{"compound": "Rb2CaMgAs2", "space_group": "P-4m2", "method": "vdW-DF3-opt2", "remark": "doubtful", "hole effective mass mh* harmonically averaged over directions [m₀]": 1.064}
{"compound": "Al3AsS3", "space_group": "Cm, #8", "method": "GW (G₀W₀@r²SCAN)", "computed smallest valence-to-conduction band gap at the same k-point [eV]": 2.849, "median optical transition energy E_med [eV]": 7.461}
{"compound": "Zr2SiC", "space_group": "P6_3/mmc, #194", "system": "at the lattice parameters of Nb2SiC", "method": "rVV10", "average DOS within approximately ±0.2 eV of the Fermi level [states/eV per atom]": 0.384}
{"compound": "Nb7Ni", "space_group": "R-3m", "system": "+1% uniaxial strain along [11-20]", "method": "DFT-r2SCAN", "mean lateral strain ε_lat [%]": -0.354}
{"compound": "V3SrO8", "space_group": "P2_1/m, #11", "method": "DFT-r2SCAN", "maximum atom-resolved spin moment [μB]": 0.904}
{"compound": "Ga3ZnFe4", "space_group": "R-3m, #166", "system": "-2.4% axial strain in the [1-100] direction", "method": "HISS", "computed energy gap [eV]": 0.00}
{"compound": "CrCo4Rh2Pd", "space_group": "P-4m2", "system": "on the lattice of CrIr4Rh2Pd", "method": "PBEsol+DMFT", "computed energy gap [eV]": 0.00}
{"compound": "YCs3F6", "space_group": "Fm-3m, #225", "method": "DFT-HSE06", "effective mass of electrons [m₀]": 0.47}
{"compound": "CsNbCl6", "space_group": "F-43m", "method": "DFT-PBEsol", "E_f [eV atom⁻¹]": -1.58}
{"compound": "Al5In2P5Sb2", "space_group": "R3m, #160", "system": "+3% axial strain in the [11-20] direction", "method": "DFT-r2SCAN", "volume per atom [A^3/atom]": 24.7}
{"compound": "Pt4ScLa3", "space_group": "P4/mmm, #123", "method": "PBEsol+SOC", "remark": "doubtful", "average DOS within approximately ±0.2 eV of the Fermi level [states/eV per atom]": 0.729}
{"compound": "Ga4Rh6NbTi", "space_group": "Cmmm, #65", "method": "r²SCAN+SOC", "computed energy gap [eV]": 0.00}
{"compound": "Zr3C4", "space_group": "Immm, #71", "method": "SOGGA11", "volume per atom [A^3/atom]": 12.3}
{"compound": "Al2CoSi2", "space_group": "C2/m, #12", "method": "DFT-PBEsol", "volume per atom [A^3/atom]": 14.0}
{"compound": "Ga3V2Ti", "space_group": "Cmmm, #65", "method": "WC", "average DOS within approximately ±0.2 eV of the Fermi level [states/eV per atom]": 0.536}
{"compound": "ZnMgPbSe3", "space_group": "P3m1, #156", "method": "PET-OMat-S (machine-learned potential)", "lowest q = 0 optical phonon frequency ν_opt (minus sign if imaginary) [cm-1]": 12.70}